Computed values

## Mn₂SbPSe₆ (R3), (0001) plane strained biaxially by -1.2%
rVV10 results
net magnetic moment μ: 0.80 μB/atom

## MgCoO2 (R-3m), at 4 GPa
vdW-DF2 results
net magnetic moment μ: 0.75 μB/atom

## HfTi₂VSe₈ (P2)
DFT (PBE) results
net magnetic moment μ: 0.09 μB/atom

## Fe3Co2Pd (P4/mmm)
optB88-vdW results
net magnetic moment μ: 1.96 μB/atom

## Ge2MoCrTe6, sheet
PW91 results
net magnetic moment μ: 0.60 μB/atom

## LiCrPBr (P3m1), (0001) plane strained biaxially by +4.5%
HSE06 hybrid DFT results
net magnetic moment μ: 0.75 μB/atom

## double perovskite Sr₂CoReO₆
r2SCAN meta-GGA results
net magnetic moment μ: 0.00 μB/atom

## FePt₂ (I4/mmm)
DFT (PBE) results
net magnetic moment μ: 1.20 μB/atom

## MnAu₂ (I4/mmm), at p = 5 GPa
DFT (PBEsol) results
net magnetic moment μ: 1.33 μB/atom
experiment: MnAu2 (I4/mmm) at ambient pressure: saturation moment per atom = 1.16 μB (in a saturating field, field-induced ferromagnetic state, above 20 kOe)

## NaTiSSe (Pmm2), (001) plane strained biaxially by +2%
HSE06 hybrid DFT results
net magnetic moment μ: 0.25 μB/atom

## FePb₂TaSe₆ (Fm3̄m)
LDA+U results
net magnetic moment μ: 0.46 μB/atom

## RuCo (P3m1)
DFT (PBE) results
net magnetic moment μ: 0.60 μB/atom

## TlNiAsO₄ (C2/c)
r2SCAN meta-GGA results
net magnetic moment μ: 0.00 μB/atom

## CaNi₃Ti₄O₁₂ (Im3̄)
r2SCAN meta-GGA results
net magnetic moment μ: 0.30 μB/atom

## ZrVH₄ (C2/m), constrained to the ZrTiH₄ lattice
DFT (PBE) results
remark: doubtful
net magnetic moment μ: 0.19 μB/atom

## ordered Cd₀.₅Hg₀.₅MnS₂ (P3m1)
optB88-vdW results
remark: not the ground state
net magnetic moment μ: 1.25 μB/atom